DFT results

Crystal, System, Functional, Remark, Result
surface reaction RhCl(CO)2(ads) + Si(ads) → Rh(CO)2(ads) + SiCl(ads) on Rh(111) bearing 9.9 preadsorbed Si per nm², supercell area of 1.01 nm², RPBE//rev-vdW-DF2, "a pose with a barely broken bond is lower; an adsorbed state may be short-lived; it may split as it lands; the surface itself rearranges; the path may rise further; only an estimate, as no saddle converged; the top lies below the separated reactants or products", activation energy relative to the separately adsorbed reactants -0.35 eV
amorphous Si3N4 substrate covered with NH2 at 4.3 per nm² and NH at 4.3 per nm², "etch step (*N)2(*NH)SiF + HF(g) → (*N)2SiF2 + *NH2 (HF breaking the Si-N back bond (to *NH)), Si site with initial bond lengths Si-F 1.61 Å and Si-N 1.70, 1.78, 1.82 Å, breaking the 1.70 Å bond, 1.16 nm² cell", HSE06-D3(BJ)//r2SCAN+rVV10, "not checked against measurements; one patch of a glass that a learned potential made; one site of one small amorphous model; other bonds change too; the surface is metastable, as it has a lower form", reaction energy from separated reactants to product at the most favorable site found 1.23 eV
Ge•(O₂Ge) dangling bond near the Ge(001)/GeO2 boundary in interface model 2, "d = 1.2 Å into a-GeO2 from interface 1, EF − EV(Ge) = 0, H2-molecule chemical potential", hybrid DFT (HSE06), one site in one model; not checked against measurements, formation energy relative to the H-passivated site (q = +1) 0.35 eV; formation energy relative to the H-passivated site (q = 0) 0.96 eV; formation energy relative to the H-passivated site (q = -1) 1.34 eV
dissociation of MoCl5* into MoCl4* and Cl* on Si-terminated hexagonal MoSi2(10-11), -, r2SCAN+rVV10//rev-vdW-DF2, the same calculation in rev-vdW-DF2 missed its lab check; the surface itself rearranges; it probably has a faster way to split, reaction barrier measured from the adsorbed reactant 0.33 eV; transition-state energy referenced to the vapour-phase reactant -3.15 eV
w-aluminum nitride, "vacancy–germanium defect pair (V(Al)–Ge(Al)), charge -2, atom: N with 1 Ge at 1.79 Å and 2 Al at 1.82 Å, 1.8 Å from the defect", r2SCAN ΔSCF, such values missed their lab check, N 1s core-electron binding energy shift (ΔCEBE) relative to the pristine lattice -1.55 eV; N 1s initial-state CLS vs. defect-free bulk -1.39 eV; final-state contribution to the N 1s core-level shift relative to the perfect crystal -0.16 eV
bare TiN(100) slab, "reaction Ru(EtCp)2 → C14H17Ru* + H* (by C-H scission, on the surface's metal atoms; Ru(EtCp)2 = bis(ethylcyclopentadienyl)ruthenium) at a full inhibitor layer of benzotriazole (bound by benzotriazole → C6H4N3* + ½ H2; 5.0 per nm²), in-plane cell area 1.78 nm², pressure of the gas 10 Pa", transition-state theory on rev-vdW-DF2//r2SCAN+rVV10, "not checked against measurements; from a constrained structure, not a true saddle; the final products' energy is unknown; with estimated vibrations", "base-10 logarithm of the per-site net rate in s⁻¹ at 150 °C, assuming no competing reactions -54.6; base-10 logarithm of the per-site net rate in s⁻¹ at 250 °C, assuming no competing reactions -44.4; base-10 logarithm of the per-site net rate in s⁻¹ at 350 °C, assuming no competing reactions -37.4"
gaseous IrF(NH2)⁻, "triplet, anion of: amidofluoroiridium", ωB97X-D3(BJ), -, R_Ir–F 1.956 Å; R_Ir–N 1.954 Å; ∠F–Ir–N 175 degrees
"near-interface regular Al–O bond, a-Al2O3 on a-In3GaZn2O8", "2.8 Å into the amorphous Al2O3 from interface 2, total charge 0, reaction: Al-O + H2O → Al-OH + H-O", HSE06 + transition-state theory with a kT/h prefactor, one path at one site in one model; the bonds that change differ from those named; may include a change elsewhere in the stack; not checked against measurements, base-10 logarithm of the zero-point-corrected forward rate in s⁻¹ at 125 °C 8.2; base-10 logarithm of the zero-point-corrected forward rate in s⁻¹ at 400 °C 10.3
a shorted capacitor of wurtzite GaN (0001) between Ti(0001) electrodes, "8 cation planes thick, hcp Ti strained to fit the film, single domain", LDA on r2SCAN+rVV10 geometries, "not checked against measurements; an electrode reconstructed; an interface reacted; carriers spilled into the film in r2SCAN+rVV10, so barriers and fields reflect a pinned band edge, not the interface", Ez in the film (+z along the out-of-plane polarization) 6.4 MV/cm
gaseous CuCl2, name: copper dichloride, ωB97X-D3(BJ), -, central atom–ligand distance d(Cu–Cl) 2.057 Å; Cl–Cu–Cl valence angle 180 degrees
bare monoclinic HfO2(-111), "ordered monolayer of the alcohol C10H5F17O (R-OH → RO* + H*, R = 1H,1H,2H,2H-perfluorodecyl, H* on a surface anion), 2.29 molecules per nm², 1 per cell", rev-vdW-DF2, -, n(gauche) for the tail bonds 1 per cell; average number of bonds to the surface 2 per molecule; adsorbate–surface O–Hf bond length 2.01 Å; adsorbate–surface F–Hf bond length 2.63 Å
densified a-SiO2, "one H2 molecule, guest in the most stable position of one cell, its centre 3 Å from the nearest atom of the empty glass, nearest guest–host pair H–O at 2.84 Å", PBE0-D3(BJ) on r2SCAN+rVV10 geometries, not checked against measurements; the glass is a bond-switching model, "insertion energy (from the gas phase, negative when bound) -0.15 eV"